Formula; Space group; Case; Theory; Remark; Mean electronic dielectric constant ε_∞; Isotropically averaged refractive index n(λ → ∞)
tetragonal Zn4O3S; I-42m, no. 121; P = 8 GPa; PBEsol; doubtful; 5.692; 2.386